Compound, Space group, Case, Theory, Result
Ba2Ir0.733Sn0.267O4, "I4/mmm, #139", random substitutional alloy, r²SCAN, mean sizes of spin moments in atomic spheres (Ir) 0.45 μB; mean sizes of spin moments in atomic spheres (O) 0.06 μB
Pb0.633Cr0.367Te, Fm-3m, random alloy, r²SCAN+rVV10, mean sizes of spin moments in atomic spheres (Cr) 3.83 μB; mean sizes of spin moments in atomic spheres (Te) 0.09 μB
Sr3VTiO7, "I4/mmm, #139", random substitutional alloy, r²SCAN+U, mean sizes of spin moments in atomic spheres (V) 0.75 μB
Al0.75Pd0.25F3, "R-3c, #167", random substitutional alloy, r²SCAN, mean sizes of spin moments in atomic spheres (Pd) 0.64 μB